TiTaAl (P63/mmc, No. 194), (10-10) surface plane, thickness t = 7.9 Å by r2SCAN+rVV10 → surface energy γ 2.77 J/m2
BaPtAuAsSb (P4/nmm, No. 129) by MS0 → electronic DOS in a window of about ±0.4 eV centered on the Fermi energy 0.320 states/eV per atom
Bi2Si3O9 (P63/m, No. 176), Mg incorporated on the Bi sublattice, substituted fraction x = 1/4 by DFT-r2SCAN (remark: doubtful: a missing or small moment may come from starting with too little spin, or none) → ΔE_sub -0.27 eV
YZnSn (P63/mmc, No. 194), As incorporated on the Sn sublattice, substituted fraction x = 1/12 by DFT-r2SCAN → electronic DOS in a window of about ±0.4 eV centered on the Fermi energy 0.220 states/eV per atom
SrRuSn3 (I4mm), (100) surface, 9.6 Å film by DFT-HSE06 → E_vac − E_F 3.85 eV
C15 TiCo2 (Fd-3m) by DFT-PBEsol → electronic DOS in a window of about ±0.4 eV centered on the Fermi energy 1.404 states/eV per atom, highest spin magnetic moment among all atomic sites 0.000 Bohr magnetons
Ru4Ni (Immm), (010) surface, 7.4 Å film by DFT-r2SCAN → average nearest-neighbor distance 2.519 Å, slab thickness between the outermost nuclei 5.415 Å, shortest interatomic contact 2.481 Å
Sc2LiAgHf2Se8 (Imm2) by DFT-PBEsol → average volume per atom 24.0 A^3/atom
MnBi2S4 (P-1), Sb substituting for Mn (site 2 of 2), 1 in 4 by MS0 (remark: not the ground state; doubtful: the moment doesn't fit the electron count, so bands are partly filled on this k-mesh) → net spin magnetisation per cell 14.92 Bohr magnetons, highest spin magnetic moment among all atomic sites 4.453 Bohr magnetons
CdHgSSe (Pmn21, No. 31), (100) surface plane, thickness t = 8.5 Å by DFT-PBEsol → ionization potential (IP) 5.74 eV
PtCuAl4 (C2/m, No. 12), neutral vacancy on the Al sublattice (next to 1 Cu and 3 Pt), 36-site supercell by DFT-r2SCAN (remark: doubtful) → electronic DOS in a window of about ±0.4 eV centered on the Fermi energy 0.333 states/eV per atom
Ti4SiN2 (Cmcm, No. 63), O incorporated on the N sublattice, substituted fraction x = 1/12 by DFT-r2SCAN → electronic DOS in a window of about ±0.4 eV centered on the Fermi energy 0.502 states/eV per atom
Li2UMo2O10 (P-1), neutral O vacancy (site 1 of 5), 30-atom cell, from the pure elements by MS0 (remark: doubtful: it includes the strain energy of another functional's geometry) → ΔE_f 5.02 eV
C14 Laves phase Na2Ba (P63/mmc, No. 194), neutral N at an interstitial site, 36-site supercell by SG4 → electronic DOS in a window of about ±0.4 eV centered on the Fermi energy 0.819 states/eV per atom
TaNiAl2 (P4/mmm), (110) surface, 8.0 Å film by DFT-r2SCAN → surface energy γ 2.03 J/m2
NpAsS (P4/nmm, No. 129), (100) surface plane, thickness t = 7.6 Å by DFT (LDA) (remark: doubtful) → electronic DOS in a window of about ±0.2 eV centered on the Fermi energy 2.332 states/eV per atom
CaPt3B (P-31m), neutral B interstitial, 30-atom cell by DFT-r2SCAN → largest atomic shift in the host crystal 0.094 Å
BaSrSi3 (Amm2, No. 38) by DFT-PBEsol → electronic DOS in a window of about ±0.4 eV centered on the Fermi energy 0.481 states/eV per atom
SnSb3 (Pmm2, No. 25), As incorporated on the Sb sublattice (next to 2 Sb and 4 Sn), substituted fraction x = 1/24 by DFT-r2SCAN (remark: doubtful: the cells may differ in a second way, such as a distortion that only some of them made, so their differences needn't come from the stated change) → ΔE_sub -0.04 eV
Ti2Sn2SSe7 (Cm, No. 8) by DFT (LDA) → electronic DOS in a window of about ±0.4 eV centered on the Fermi energy 0.357 states/eV per atom
ScHf3Al8 (P3m1, No. 156), neutral vacancy on the Hf sublattice (next to 12 Al, 1 Hf and 3 Sc), 36-site supercell by DFT-PBEsol → electronic DOS in a window of about ±0.4 eV centered on the Fermi energy 0.407 states/eV per atom
TaMo3Se7Te (P3m1, No. 156), Br incorporated on the Te sublattice, substituted fraction x = 1/4 by r2SCAN+D3(BJ) (remark: doubtful: the cells may differ in a second way, such as a distortion that only some of them made, so their differences needn't come from the stated change) → ΔE_sub -0.08 eV
CuSnSbSe3 (P21/m, No. 11), (110) surface plane, thickness t = 10.7 Å by DFT-PBEsol → ionization potential (IP) 4.72 eV
NaBC (P63/mmc, No. 194), (11-20) surface plane, thickness t = 5.6 Å by DFT-r2SCAN → surface energy γ 1.46 J/m2